Computed values

CdI2-type MnI2, at 6 GPa; rev-vdW-DF2 (remark: not the ground state); change in volume: -16.05 %
wurtzite InAs (P6_3mc), at 3 GPa; PBE; change in volume: -5.311 %